First-principles data

formula, space group, theory, result
Co2NiPtAl4, R-3m, r²SCAN, ⟨V_Bader⟩(Co) 16.4 Å3; ⟨V_Bader⟩(Ni) 18.7 Å3; ⟨V_Bader⟩(Pt) 26.4 Å3; ⟨V_Bader⟩(Al) 5.4 Å3
Ti2TaPt, Ama2, r²SCAN, ⟨V_Bader⟩(Ti) 10.9 Å3; ⟨V_Bader⟩(Ta) 17.5 Å3; ⟨V_Bader⟩(Pt) 25.6 Å3
LiAgSnBr4, Imma, r2SCAN+rVV10, ⟨V_Bader⟩(Li) 4.0 Å3; ⟨V_Bader⟩(Ag) 20.2 Å3; ⟨V_Bader⟩(Sn) 23.0 Å3; ⟨V_Bader⟩(Br) 38.1 Å3
CaMgBe2H8, P-3, r²SCAN, ⟨V_Bader⟩(Ca) 13.3 Å3; ⟨V_Bader⟩(Mg) 5.7 Å3; ⟨V_Bader⟩(Be) 2.1 Å3; ⟨V_Bader⟩(H) 11.0 Å3
Ba3Pb2Cl10, R-3m, r2SCAN+rVV10, ⟨V_Bader⟩(Ba) 26.2 Å3; ⟨V_Bader⟩(Pb) 23.9 Å3; ⟨V_Bader⟩(Cl) 31.6 Å3
MnNiSi2, P21, r²SCAN, ⟨V_Bader⟩(Mn) 10.5 Å3; ⟨V_Bader⟩(Ni) 11.2 Å3; ⟨V_Bader⟩(Si) 11.7 Å3
Zr6NiS2, P-62m, r²SCAN, ⟨V_Bader⟩(Zr) 17.3 Å3; ⟨V_Bader⟩(Ni) 19.1 Å3; ⟨V_Bader⟩(S) 21.5 Å3
TlSrZnBr5, C2/c, r2SCAN+rVV10, ⟨V_Bader⟩(Tl) 34.6 Å3; ⟨V_Bader⟩(Sr) 19.5 Å3; ⟨V_Bader⟩(Zn) 13.9 Å3; ⟨V_Bader⟩(Br) 41.9 Å3
Sr2PtGaN, P21/m, r²SCAN, ⟨V_Bader⟩(Sr) 19.6 Å3; ⟨V_Bader⟩(Pt) 37.8 Å3; ⟨V_Bader⟩(Ga) 17.2 Å3; ⟨V_Bader⟩(N) 19.5 Å3
C8H5F3N2, P32, r2SCAN+rVV10, ⟨V_Bader⟩(C) 9.5 Å3; ⟨V_Bader⟩(H) 5.9 Å3; ⟨V_Bader⟩(N) 14.3 Å3; ⟨V_Bader⟩(F) 14.9 Å3
FeRhAl2, P4/mmm, r²SCAN, ⟨V_Bader⟩(Fe) 16.9 Å3; ⟨V_Bader⟩(Rh) 22.7 Å3; ⟨V_Bader⟩(Al) 6.0 Å3
Ba2MnNpS6, C2/m, r²SCAN, ⟨V_Bader⟩(Ba) 26.8 Å3; ⟨V_Bader⟩(Mn) 10.2 Å3; ⟨V_Bader⟩(Np) 17.2 Å3; ⟨V_Bader⟩(S) 27.4 Å3
La2PtSn, Amm2, r²SCAN, ⟨V_Bader⟩(La) 24.4 Å3; ⟨V_Bader⟩(Pt) 33.2 Å3; ⟨V_Bader⟩(Sn) 33.8 Å3
Ni2RhPt8, P-1, r²SCAN, ⟨V_Bader⟩(Ni) 10.1 Å3; ⟨V_Bader⟩(Rh) 13.6 Å3; ⟨V_Bader⟩(Pt) 15.8 Å3
BaCuZn2, R3m, r²SCAN, ⟨V_Bader⟩(Ba) 31.8 Å3; ⟨V_Bader⟩(Cu) 20.0 Å3; ⟨V_Bader⟩(Zn) 21.1 Å3
Sc2Ni3Zn2, R-3m, r²SCAN, ⟨V_Bader⟩(Sc) 10.6 Å3; ⟨V_Bader⟩(Ni) 16.5 Å3; ⟨V_Bader⟩(Zn) 16.0 Å3
La4PN2, Cmcm, r²SCAN, ⟨V_Bader⟩(La) 23.4 Å3; ⟨V_Bader⟩(P) 30.1 Å3; ⟨V_Bader⟩(N) 16.6 Å3
Pd6AuTe, Fm-3m, r²SCAN, ⟨V_Bader⟩(Pd) 15.4 Å3; ⟨V_Bader⟩(Au) 17.6 Å3; ⟨V_Bader⟩(Te) 18.4 Å3
KAg2MnCl6, P1, r2SCAN+U+rVV10, ⟨V_Bader⟩(K) 20.5 Å3; ⟨V_Bader⟩(Ag) 18.0 Å3; ⟨V_Bader⟩(Mn) 11.6 Å3; ⟨V_Bader⟩(Cl) 28.9 Å3
MgNiW2O8, P1, r2SCAN+U, ⟨V_Bader⟩(Mg) 4.7 Å3; ⟨V_Bader⟩(Ni) 9.0 Å3; ⟨V_Bader⟩(W) 9.0 Å3; ⟨V_Bader⟩(O) 13.0 Å3
Ni2V2O7, C2/m, r2SCAN+U, ⟨V_Bader⟩(Ni) 9.5 Å3; ⟨V_Bader⟩(V) 6.9 Å3; ⟨V_Bader⟩(O) 13.9 Å3
Y2TiRh2, C2/c, r²SCAN, ⟨V_Bader⟩(Y) 16.8 Å3; ⟨V_Bader⟩(Ti) 15.3 Å3; ⟨V_Bader⟩(Rh) 27.8 Å3
half-Heusler HfPdSn, -, r²SCAN, ⟨V_Bader⟩(Hf) 15.4 Å3; ⟨V_Bader⟩(Pd) 23.1 Å3; ⟨V_Bader⟩(Sn) 24.6 Å3
LaYS2F2, P4mm, r²SCAN, ⟨V_Bader⟩(La) 18.1 Å3; ⟨V_Bader⟩(Y) 13.6 Å3; ⟨V_Bader⟩(S) 25.3 Å3; ⟨V_Bader⟩(F) 11.9 Å3